DFT results

amorphous indium gallium zinc oxide with an atomic ratio of In:Ga:Zn = 10:1:1, hydroxyl's O at interstitial H (charge +1) / LAK on r2SCAN geometries (remark: such values missed their lab check; a learned potential made the glass; some sites aren't minima in HSE06; some sites include a lasting rearrangement of the glass) / unsigned ¹⁷O QCC (C_Q), avg. of 15 sites: 5.52 MHz / minimum absolute nuclear quadrupole coupling constant C_Q of oxygen-17 among 15 sites: 3.99 MHz / greatest magnitude of C_Q = e²qQ/h for ¹⁷O among 15 sites: 6.99 MHz / 1σ scatter of absolute ¹⁷O C_Q values over 15 sites: 1.01 MHz / size of the quadrupole coupling C_Q of ¹⁷O (mean over the 4 sites where it's bonded to 2 In): 5.97 MHz / ¹⁷O NMR quadrupolar coupling magnitude abs(C_Q), averaged over the 4 sites with 2 O–In and 1 O–Zn bonds each: 5.12 MHz
YNiSn [Pnma], r2SCAN structure, axes b < a < c / DFT-PBEsol / ballistic conductance per unit area across the (001) plane: 0.333 ×10¹⁵ S/m² / ballistic conductance per unit area across the (100) plane: 0.386 ×10¹⁵ S/m² / ballistic conductance per unit area across the (010) plane: 0.535 ×10¹⁵ S/m² / ballistic conductance per unit area across the (110) plane: 0.496 ×10¹⁵ S/m² / ballistic conductance per unit area across the (101) plane: 0.366 ×10¹⁵ S/m² / ballistic conductance per unit area across the (011) plane: 0.503 ×10¹⁵ S/m²
amorphous InGaZnO4 with a low mass density of 5.24 g cm⁻³, Zn atom (neighbours O at 1.97, 2.00 and 2.04 Å; H at 1.63 Å; nearest metal Zn at 2.67 Å; 1.63 Å from the defect) at an O vacancy holding two H (charge +2; as one H on metal and a hydroxyl; the missing O was bonded to 2 In and 2 Zn; nearest metals Zn at 1.9 Å, Zn at 2.0 Å, In at 2.3 Å, In at 2.7 Å and Ga at 3.5 Å) / LAK on r2SCAN geometries (remark: such values missed their lab check; a learned potential made the glass; the sign means little, as η is near 1) / zinc-67 quadrupolar coupling C_Q: -14.7 MHz / electric-field-gradient (EFG) asymmetry η: 0.97
an isolated pair of neutral Sc and Rb atoms, lowest electronic state found, head-on collision, by centre-of-mass energy / scalar-relativistic ωB97M-V (remark: not checked against measurements) / apsis of the collision at 1 eV: 2.480 angstrom / apsis of the collision at 3 eV: 2.105 angstrom / apsis of the collision at 10 eV: 1.741 angstrom / apsis of the collision at 30 eV: 1.420 angstrom / apsis of the collision at 100 eV: 1.084 angstrom / apsis of the collision at 300 eV: 0.815 angstrom
monoclinic ZrO2 [P21/c, no. 14], hydrogen interstitial defect paired with an oxygen-site vacancy (H(i)–V(O)), charge -2, spin 1/2, on the O site with 4 Zr at a mean 2.21 Å, about C1 symmetry, nucleus: Zr with 1 H at 2.07 Å and 6 O at 2.07 to 2.31 Å, 3.27 Å from the atom with the most spin / DD-PBE0 on HSE06 geometries / spin density integrated over the atom's Voronoi cell: 0.098 electrons
gaseous Pt(PF3)3⁻, doublet, anion of: tris(trifluorophosphine)platinum / ωB97X-D3(BJ) / q_Hirshfeld(Pt): -0.17 e / Hirshfeld charge on each trifluorophosphine ligand: -0.28 e / Hirshfeld spin population on the Pt atom: 0.27 / Hirshfeld spin population on each trifluorophosphine ligand: 0.24
hydroxylated monoclinic HfO2 (001) facet with 7.6 μ-OH groups per nm², Hf atom (in C6H17HfN2O; bonded to 2 N and O, and to 3 O of the surface) of the adsorbed product of the step O-Hf(NEtMe)3* + H2O → O-Hf(NEtMe)2(OH)* + HNEtMe (earlier: Hf(NEtMe)4 binds at O-H and loses NEtMe as HNEtMe), coverage 0.95 per nm² / r2SCAN ΔSCF on r2SCAN+rVV10 geometries (remark: its lab check passed, but had no case like this; its calibration, in a metal, may not carry over; the product may have lower forms; less sure for a transition metal in a compound) / Hf 4f7/2 XPS peak position on a binding-energy scale zeroed at the adsorbate-free surface's vacuum level and calibrated with one measured line: 20.82 eV
an O vacancy with 2 N in place of 2 O beside it near the interface of amorphous Al2O3 on amorphous InGa3Zn2O8, 0.3 Å into the amorphous InGa3Zn2O8 from interface 1 / DFT-r2SCAN (remark: one site in one model; a metastable level in HSE06; includes a wider rearrangement of the stack; the same calculation in HSE06 missed its lab check) / trap energy E_T − E_V for the +2/+1 transition, with respect to the a-InGa3Zn2O8 valence band: 0.54 eV
vacuum-separated Hf0.5Zr0.5O2 (101) slab containing 5 cation planes and constructed from the tetragonal structure (space group P42/nmc), indexed on a 3.6 × 3.6 × 5.2 Å cell, Hf and Zr in alternate planes, with 1 HF taken up on each face per 45 Å² cell / r2SCAN+rVV10 (remark: the same calculation in HSE06 missed its lab check; sensitive to the arrangement of H; the k-mesh can miss a band edge) / bulk-referenced ionization potential on the side with the higher vacuum level: 7.89 eV / depth of the bulk valence band maximum below the lower of the two surface vacuum levels: 7.82 eV
HfO2 in the tetragonal P42/nmc structure with Sc replacing 3.12% of the cations and F replacing 1.56% of the anions, stress-free, one quasi-random Hf31ScO63F cell / DFT-r2SCAN (remark: not checked against measurements; the tetragonal cell has distorted in this method) / shortest pseudocubic lattice parameter: 5.067 angstrom / intermediate pseudocubic lattice parameter: 5.091 angstrom / longest pseudocubic lattice parameter: 5.209 angstrom
CoSi2 [Fm-3m, no. 225], native cobalt interstitial (Co(i)) / r2SCAN + defect scattering theory (remark: not checked against measurements) / specific residual resistivity (dilute limit): 5.02 μΩ cm per at.%
Hf0.5Zr0.5O2 (polar orthorhombic Pca2₁) doped with Ba on 3.12% of the cation sublattice and charge-balanced by vacancies on 1.56% of O sites, stress-free, one quasi-random Zr16Hf15BaO63 cell / DFT-PBEsol (remark: not checked against measurements) / theoretical energy band gap (counting any defect levels): 3.79 eV
clean Si(111)-2×2 with adatoms, band of the Si-P stretch of PH2 bonded to Si (mixed with the motion of the slab's own bonds; one mode per cell) at the reacting site after the step PH3(g) → PH2* + H* (at an adatom and the nearest rest atom (bare Si and bare Si)), 1.5 nm² cell / rev-vdW-DF2 (remark: the product may have lower forms) / harmonic vibrational frequency: 442 cm^-1
gas-phase formation of Al(OOH)F2 and HF from AlF3 and H2O2 by protonolysis / r2SCAN-D4//ωB97X-D3(BJ) / Δ_rH(298 K): 21.9 kJ mol⁻¹
β-phase Si3N4(0001) with surface group densities of 6.0 nm⁻² (NH2) and 6.0 nm⁻² (NH), reaction N-H* + Hf(NEt2)4 → N-Hf(NEt2)3* + HNEt2 (first ligand exchange), 1.50 nm² cell / RPBE//r2SCAN+rVV10 (remark: r2SCAN+rVV10 missed its lab check on barriers; includes a rearrangement after desorption) / effective energy barrier including the desorption step (largest climb from any state to any later state): 3.00 eV
Al7BN8 [Cm], As on B's site, an ordered alloy / DFT-r2SCAN / Bader charge of the As atom in charge state +2: 2.27 e / Bader charge of the As atom in charge state 0: 1.34 e / Bader charge of the As atom in charge state -2: 0.21 e
attack of H3PO4(aq) that breaks the Si–N bond of Si(NHSiH3)2(OH)-NHSiH3 (a cluster representing silicon nitride), 3 further explicit waters, etchant at 1 mol/L, associative path / PBE0-D3(BJ)/SMD//B3LYP-D4 (remark: this method missed its lab check) / Gibbs energy change ΔG for forming the prereaction complex from the separated reactants at 25 °C: 16.2 kJ mol⁻¹ / Gibbs free energy of the first intermediate (adduct) relative to the separated reactants at 25 °C: 15.0 kJ mol⁻¹ / Gibbs free energy of the second transition state (H transfer) relative to the separated reactants at 25 °C: 21.8 kJ mol⁻¹ / Gibbs free energy change from the separated reactants to the second intermediate, an adduct, at 25 °C: 14.8 kJ mol⁻¹ / free energy of the third transition state (Si-N bond breaking) with respect to the isolated reactants at 25 °C: 25.6 kJ mol⁻¹ / Gibbs free energy of the product complex relative to the separated reactants at 25 °C: -36.6 kJ mol⁻¹
reaction SiI* → I* + Si* on Ni/Si-terminated NiSi(010) (axes b < a < c) / harmonic transition-state theory on rev-vdW-DF2 (remark: this method missed its lab check on barriers; the saddle is mainly another motion than the bond's breaking) / log10 of the forward rate coefficient in s⁻¹ at 200 °C: 9.3 / log10 of the forward rate coefficient in s⁻¹ at 300 °C: 9.8 / log10 of the forward rate coefficient in s⁻¹ at 400 °C: 10.2 / log10 of the reverse rate constant in s⁻¹ at 300 °C, per site at unit coverages: 8.2
amorphous In-Ga-Zn oxide (In:Ga:Zn = 5:1:6), Zn atom (bonded to 4 O; to 5 O without the defect; 2.39 Å from the defect) at an O vacancy (charge +2; the missing O was bonded to 2 In and 2 Zn; nearest metals Zn at 2.0 Å, Zn at 2.4 Å, In at 2.4 Å, In at 2.7 Å and Zn at 3.0 Å) / LAK on r2SCAN geometries (remark: such values missed their lab check; a learned potential made the glass) / zinc-67 quadrupolar coupling C_Q: 47.7 MHz
gas-phase reaction [BEtCl2]2 → 2 BEtCl2 / PBE0-D3(BJ) (remark: not checked against measurements; the dimer is a loose pair) / Δ_dissH(298 K): 15.1 kJ mol⁻¹ / reaction entropy at 298 K and 1 bar: 166 J/(mol K)
Bi adatom on free-standing 1L 1H-MoS2 with one V_Mo point defect / rev-vdW-DF2 on r2SCAN+rVV10 geometries (remark: not checked against measurements; a trap on the path costs more to leave; assumes that the spin changes freely; leaving the opening costs more) / trans-sheet penetration energy barrier measured from the as-landed position: 1.05 eV
Σ51 (551)[1-10] symmetric tilt grain boundary in fluorite NiSi2 / DFT-r2SCAN (remark: not checked against measurements) / work of separation, W_sep: 1.73 J m⁻²
an interstitial O2 molecule in amorphous In-Zn oxide (In:Zn = 1:3), at a site beside a void where it rests at charge 0 as a triplet O2 molecule, with O bonded to no metal, and O bonded to Zn at 2.27 Å, Fermi level at the conduction band minimum, against O2 gas / DD-PBE0 (remark: a learned potential made the glass; not checked against measurements, and a related check on crystals missed; without dispersion; one site in one model) / energy of formation for charge state 0: 1.47 eV / energy of formation for charge state -1: 0.21 eV
SiO2(101) (α-cristobalite, 4.9 single silanols/nm²), band of the Si-O stretch of OH bonded to Hf and Si (mixed with the motion of the slab's own bonds; one mode per cell) at the reacting site after the step O-HfCl3* + H2S → O-HfCl2(SH)* + HCl (earlier: HfCl4 binds at O-H and loses Cl as HCl), 1.6 nm² cell / r2SCAN+rVV10 (remark: such values missed their lab check in r2SCAN+rVV10; the product may have lower forms) / harmonic vibrational frequency: 824 cm^-1 / harmonic band position after H → D exchange: 799 cm^-1
tetragonal-phase (P4mm) BaTiO3(001) with RuO2-terminated SrRuO3(001) top and bottom contacts shorted together, 17 cation planes thick, ending in BaO, cubic perovskite SrRuO3 strained to fit the film, abrupt single-domain model, with Ca in place of all the outermost cations at its top interface / PBEsol on r2SCAN+rVV10 geometries (remark: not checked against measurements) / energy difference between polarization states (up minus down): -0.02 J m⁻²
the gas-phase reaction ZnH(NMe2) → Zn(NMe2) + H / a collision-limit estimate on r2SCAN-D4//PBE0-D3(BJ) (remark: not checked against measurements) / upper-limit estimate of log10(k_∞ / s⁻¹) at T = 200 °C: -19.6 / upper-limit estimate of log10(k_∞ / s⁻¹) at T = 300 °C: -13.3 / upper-limit estimate of log10(k_∞ / s⁻¹) at T = 400 °C: -8.8
4H-SiC, oxygen replacing carbon paired with germanium replacing silicon (OC–GeSi), 4H polytype, charge +2, C3v symmetry / DFT-r2SCAN / interatomic distance d_O–Si from the defect O, averaged over 3 adjacent Si atoms: 1.939 angstrom / total spin magnetic moment: 0 Bohr magnetons
amorphous Al2O3 with 7.2 OH per nm², reaction C6H4N3* + H2 → benzotriazole + H* at a full inhibitor layer of benzotriazole (bound by benzotriazole + OH* → C6H4N3* + H2O; 3.6 per nm²), 1.11 nm² cell, gas at 10 Pa / transition-state theory on ωB97M-V//r2SCAN+rVV10 (remark: r2SCAN+rVV10 missed its lab check on layers' densities and losses; one patch of a glass that a learned potential made; other bonds change too; the slab has a lower form) / log10(k_rev/s⁻¹) at 250 °C: 2.9 / Arrhenius activation energy for product desorption into the gas phase at 250 °C: 1.52 eV / log10 of the rate coefficient for desorption of the gaseous product in s⁻¹ at 250 °C: 3.4 / log10 of the reaction probability at 250 °C: -17.8
the aqueous equilibrium [Ru(H2O)6]³⁺ + C9H6NO⁻ ⇌ [Ru(C9H6NO)(H2O)4]²⁺ + 2 H2O, ligand, in any protonation state: 8-hydroxyquinolinate / ωB97M-V/SMD//B3LYP-D4 with 12 explicit outer waters (remark: this method missed its lab check; the method's mean absolute error on like measurements is 1.8 log units) / lg K for complex formation at 25 °C: 19.7 / standard Gibbs free energy change for the reaction at 25 °C: -112.4 kJ mol⁻¹
beryllium-doped TiO2 anatase with interstitial hydrogen (1 Be in place of Ti and 2 H_int in 16 formula units), lowest arrangement found, stress-free, space group P1 / HSE06 on r2SCAN+rVV10 geometries (remark: not checked against measurements) / theoretical energy band gap: 3.67 eV
the reaction Cu(iPr-amd)* → Cu(CH3CH(CH2)NC(CH3)NCH(CH3)CH3)* + H* on Al-terminated θ-CuAl2(001) precovered with 3.8 CH3 per nm², 1.83 nm² cell, iPr-amd: N,N'-diisopropylacetamidinate / harmonic transition-state theory on RPBE//rev-vdW-DF2 (remark: the surface itself rearranges; the search may have missed a lower arrangement of the layer; may be too fast, as any rise to the separated fragments isn't counted) / log10 of the probability of reaction per impinging gas molecule at 300 °C, provided the layer does not block it: -1.2
polar orthorhombic (Pca21) ZrO2 with Gd on 6.25% of the cation sites, Sc on 6.25% of the cation sites and compensating vacancies on 3.12% of the O sites, stress-free, one quasi-random Zr28Gd2Sc2O62 cell, uniform polarization reversal with the polar and spacer layers swapping roles / r2SCAN+rVV10 (remark: a more distorted form of the stress-free polar phase is lower) / average relative displacement of anions and cations on polarization reversal: 0.459 angstrom / effective charge of an anion over its travel: -1.99 e